Simulation summary

When a pair made of an O monovacancy and a Mg-on-Si substitution (V$_\text{O}$–Mg$_\text{Si}$) in alpha-quartz SiO$_2$ (P3$_2$21) (charge -1, spin 1/2, about C1 symmetry, nucleus: O with 1 Si at 1.55 Å and 1 Mg at 1.82 Å, 4.28 Å from the atom with the most spin) is calculated with r²SCAN on HSE06 geometries (remark: in a test radical the isotropic part was over 25% off the all-electron value), the isotropic ¹⁷O hyperfine coupling a is -3.26 MHz and the axial ¹⁷O hyperfine coupling b (A∥ = a + 2b) is -1.62 MHz.
When Fe on Hf's site in monoclinic HfO2 (P21/c) (charge +2, spin 3, about C1 symmetry, nucleus: O with 3 Hf at 2.14 to 2.21 Å, 2.91 Å from the atom with the most spin) is calculated with PBEsol on HSE06 geometries (remark: a lower, rearranged state exists; not a gapped ground state in this method), the isotropic ¹⁷O hyperfine coupling a is -4.22 MHz, the axial ¹⁷O hyperfine coupling b (A∥ = a + 2b) is -14.4 MHz, the quadrupole coupling eQVzz/h of ¹⁷O is -7.93 MHz and the net spin on the atom (in its Voronoi cell) is 0.555 electrons.